Cs2MgCl4 (Pnma), (001) surface, ending in Cs over 2 Cl by r2SCAN+rVV10 -> out-of-plane displacement of outer cesium atoms (positive away from the slab centre) 0.00 Å